First-principles data

With LAK on r2SCAN geometries, we obtain for an O atom (bonded to 1 In and 2 Ga; to 1 In, 2 Ga and 1 Zn without the defect; 3.32 Å from the defect) at an O vacancy (charge 0; the missing O was bonded to 1 In, 1 Ga and 2 Zn; nearest metals Zn at 1.8 Å, Ga at 1.9 Å, In at 2.0 Å, Zn at 2.5 Å and Zn at 3.7 Å) in melt-quenched amorphous InGaZnO4 (quench rate 270 K/ps) (remark: such values missed their lab check; a learned potential made the glass) a C_Q(¹⁷O) of 2.94 MHz. Calculations on the etch step (*O)2ZrF2 + HF(g) + H2O(g) → (*O)ZrF3···*OH + H2O(g) (HF adding across the Zr-O back bond, with H2O as the proton's relay; once the site has reacted with 1 HF; Zr in place of the reacting Si atom; the site also has a dative bond to *OH) on α-cristobalite SiO2(101) with 4.9 single silanols per nm² (1.63 nm² cell) with HSE06-D3(BJ)//r2SCAN+rVV10 (remark: not checked against measurements) yield an energy of reaction for infinitely separated reactants and products of -0.64 eV and an energy of reaction for the most favourable site examined, with reactants and products at infinite separation of -0.73 eV.